{"formula": "Li5Zr6PtCu24", "sg": "P-4m2", "xc": "GGA-PBEsol", "average energy of a set of vacancies [eV]": 1.27}
{"formula": "Zr4Mn3Fe3Ni2", "sg": "R-3m", "xc": "r²SCAN", "average energy of a set of vacancies [eV]": 2.17}
{"formula": "Sn5Ni5Zr2Sc3", "sg": "Imm2", "xc": "r²SCAN", "average energy of a set of vacancies [eV]": 2.19}
{"formula": "Al3ZnZr12", "sg": "Im-3m", "xc": "r²SCAN", "average energy of a set of vacancies [eV]": 2.33}
{"formula": "Y3AmGe3", "sg": "R3c", "xc": "r²SCAN", "average energy of a set of vacancies [eV]": 1.99}
{"formula": "HfNi3Cu2", "sg": "R3m", "xc": "r²SCAN", "average energy of a set of vacancies [eV]": 1.70}